Simulation summary

HLE16 gives Li2MgZrSe4 [P2/m] (remark: doubtful) a mean electron effective mass of 0.64 electron masses.
TASK predicts that ordered K0.5Na0.5InBr2 [P2/m] has a mean electron effective mass of 0.79 electron masses.
DFT-r2SCAN predicts that Zn3SeTe2 [P63mc] has a mean electron effective mass of 0.14 electron masses.
BLYP+D3(BJ) predicts that Cs2MgI2Cl2 [I4/mmm] has a mean electron effective mass of 0.43 electron masses.